Calculations on a neutral Ga vacancy (next to 1 Ga and 3 S) in a sheet of ordered GaSe$_{0.5}$S$_{0.5}$ (36-atom cell) with LDA yield a calculated width of the largest electronic gap close to E$_{F}$ of 1.236 eV and a calculated E$_{LUMO}$ − E$_{HOMO}$ of 0.000 eV. With MACE-MPA-0 (machine-learned potential), we obtain for a neutral Se vacancy (site 2 of 3) in NbMoSe$_{3}$Te (No. 156) (24-atom cell, from the pure elements) (remark: doubtful: it includes the strain energy of another functional's geometry) a formation energy of 2.52 eV. With LDA, we obtain for the (100) surface of PbSiGe$_{2}$ (No. 31) (6.3 Å film) a vacuum work function of 4.40 eV. Calculations on a neutral N vacancy (next to 2 In and 4 Sc) in Sc$_{2}$InN$_{3}$ (No. 12) (36-atom cell) with PBEsol yield an average outward movement of the atoms coordinating the defect site of 0.049 Å and a largest displacement of a host atom of 0.138 Å. With HSE06@PBE, we obtain for the (010) surface of ordered Sn$_{0.5}$Ge$_{0.5}$O$_{2}$ (No. 65) (13.1 Å film) a calculated minimum direct band gap of 2.592 eV. With PBEsol, we obtain for PbSiGe10 (P1) an enthalpy of formation of 0.16 eV atom⁻¹. With RPBE, we obtain for the (110) surface of TiRhCoAl (No. 99) (4.2 Å film) (remark: doubtful: it includes the strain energy of another functional's geometry) a surface formation energy of 1.55 J/m². With PBE, we obtain for the (100) surface of LaAlO$_{3}$ (No. 140) (10.8 Å film) an electron affinity (EA) of 2.36 eV. With PBE+D4, we obtain for the (110) surface of Rb2BrI (P4/mmm) (14.2 Å film) a calculated energy gap of 4.08 eV. Calculations on CdInGaSe4 (I-4) with AM05 yield a calculated width of the largest electronic gap close to E$_{F}$ of 1.100 eV and a calculated E$_{LUMO}$ − E$_{HOMO}$ of 1.100 eV. Calculations on the (010) surface of SnSi$_{3}$CGe$_{3}$ (No. 8) (7.6 Å film) with PBE (remark: doubtful: the gap is so narrow that the bands may be crossed or inverted) yield a calculated minimum direct band gap of 0.183 eV. With PBE, we obtain for the (010) surface of Ta$_{4}$V (No. 69) (4.6 Å film) (remark: doubtful: it includes the strain energy of another functional's geometry) a surface formation energy of 2.52 J/m².